DFT results

When a bilayer of α-In2Se3 (fourfold side up) on α-In2Se3 (fourfold side down) in AbBcA BaCcB stacking (at +4% biaxial strain, sites lettered from the bottom, anions in capitals) is calculated with HSE06 on r2SCAN+rVV10 geometries (remark: not checked against measurements), the site-averaged interlayer electrostatic potential difference φ_upper − φ_lower is 3.8 mV.